Calculated properties

[r²SCAN] V4Ni in No. 12, biaxial ε∥ = -3%, (001) plane (remark: without LO-TO splitting): highest optical phonon frequency at Γ = 293 cm⁻¹
[r²SCAN] La2Ir3Ge in No. 166: E_form = -0.79 eV/atom
[r²SCAN] Rb2HOBr in No. 11, uniaxial [001] strain of +1%: ε(0) = 5.9
[HSE06] ZrCu2Ge in No. 225: mean atomic volume = 15.1 Å3/atom
[r²SCAN] VNi2Si2 in P4/mbm: E_form = -0.43 eV/atom
[r²SCAN] ScBi2SbS6 in P1, +2.4% uniaxial strain along [001]: minimum optical phonon frequency ω_min at the Γ point (imaginary modes negative) = 36.61 cm⁻¹, ⟨ε∞⟩ = 8.836, mean long-wavelength refractive index = 2.973
[BEEF-vdW] HfNbTiN3 in P312: average DOS within approximately ±0.4 eV of the Fermi level = 0.544 states/eV per atom
[r2SCAN+SOC] Zr4AgGa in I422: average DOS within approximately ±0.4 eV of the Fermi level = 1.081 states/eV per atom